HSE gives LuTaSe4 (P2/c, monoclinic) (-3% uniaxial strain along [010], other dimensions held) a theoretical bandgap of 1.17 eV.

GGA-PBEsol predicts that Ag2GaAlO4 (I-4) has a formation energy per atom of -1.52 eV per atom.

r²SCAN predicts that NiCu2In4 (R-3m) (+1% biaxial strain in the (0001) plane) has a V/N of 19.4 Å^3/atom.

HISS predicts that Cu2ZnGeSeSTe2 (Cm, monoclinic) (remark: doubtful) has a theoretical bandgap of 0.82 eV.

GGA-PBEsol gives FrLiZnTeSe (C2221, orthorhombic) a V/N of 28.4 Å^3/atom.

MACE-MPA-0 (machine-learned potential) gives Ti2CuNi3Al2 (P-4m2, tetragonal) an incompressibility of 150 GPa.

MACE-MPA-0 (machine-learned potential) gives NbNi2 (I4/mmm, tetragonal) a V/N of 13.4 Å^3/atom.

HSE predicts that MgAu6In (P-6m2, hexagonal) has a theoretical bandgap of 0.00 eV.

PET-OMat-S (machine-learned potential) predicts that Ge3C (P-3m1, trigonal) has a min. optical phonon freq. at Γ (imag. as negative) of 46.90 cm⁻¹.

MS0 predicts that In2AlGaTeSe3 (Cm, monoclinic) has a CBM effective mass of 0.27 m_0.

r²SCAN predicts that FeCo2AlC (P4/mmm, tetragonal) (-2% biaxial strain in the (100) plane) (remark: without LO-TO splitting) has a highest Γ-point phonon frequency of 779 cm⁻¹.

r²SCAN gives NiSi2P3 (Imm2) (+3% uniaxial strain along [100], other dimensions held) an average nearest-neighbor distance of 2.223 Å, a minimum first-shell distance around P of 2.196 Å and a longest P bond length in the first coordination shell of 2.292 Å.

LDA predicts that Ag3Al (P63/mmc, hexagonal) (remark: doubtful: it includes the strain energy of another functional's geometry) has a formation energy per atom of -0.09 eV per atom.

vdW-DF3-opt1 gives BaSrIrGa (R3m) a V/N of 33.1 Å^3/atom.

r2SCAN+D3(BJ) gives H2AlBr5 (P1, triclinic) (remark: without LO-TO splitting) a highest Γ-point phonon frequency of 2415 cm⁻¹.

r²SCAN predicts that TaNb4Mo (Cmmm, orthorhombic) (-1% uniaxial strain along [100]) has a longest Nb bond length in the first coordination shell of 3.340 Å and an avg. transverse strain ε_T of 0.359 %.

r²SCAN predicts that BaPdO3 (C2/m, monoclinic) has an ε_s of 20.4.

PET-OMat-S (machine-learned potential) gives Mg2NiPd3Al2 (I4mm) a transverse acoustic velocity v_T in polycrystalline form of 2.321 km/s and a Θ_D (elastic) of 316.0 K.

LDA gives Cs2CaH2F2 (I4/mmm, tetragonal) a theoretical bandgap of 3.12 eV.

HSE gives GaB3N4 (P-43m, cubic) a CBM effective mass of 0.46 m_0.

GGA-PBEsol predicts that LaTi2GaC (P4/mmm, tetragonal) has an elastic constant C13 of 32.77 GPa, an elastic constant C33 of 197.8 GPa, an elastic constant C44 of 22.11 GPa, a largest local magnetic moment (spin contribution) of 0.132 μB, a ν (Hill average) of 0.300 and a v_L (polycrystal) of 5.436 km/s.

GGA-PBEsol gives RuB (P63/mmc, hexagonal) a N(E) within ~0.2 eV of E_F of 0.780 states/eV per atom, a mean carrier speed at the Fermi energy of 3.817 10⁵ m/s, an isotropically averaged Drude plasma energy of 6.265 eV, an unscreened plasma energy in the basal plane of 5.454 eV, a bare c-axis plasma frequency ω_p,c of 7.633 eV and a bulk resistivity × MFP, directional mean of 6.041 10⁻¹⁶ Ω m².

r²SCAN predicts that LaGa3Al (I4mm, tetragonal) has a N(E) within ~0.2 eV of E_F of 0.331 states/eV per atom, an isotropically averaged Drude plasma energy of 5.013 eV, an unscreened plasma energy in the basal plane of 5.768 eV, a bare c-axis plasma frequency ω_p,c of 2.973 eV, a bulk resistivity × MFP, directional mean of 16.73 10⁻¹⁶ Ω m² and a basal-plane ρλ of 13.22 10⁻¹⁶ Ω m².

GGA-PBEsol predicts that PbZn3Se4 (R3m, rhombohedral) has a V/N of 25.5 Å^3/atom.